Calculated properties

compound	space group	method	remark	mixing enthalpy with respect to I4̄2d AgGaSe₂ and I4̄2d NaGaSe₂ [meV/atom]
AgGa₂NaSe₄	I4̄	SOGGA	doubtful: the cell and its end members may not have kept one structure	20.45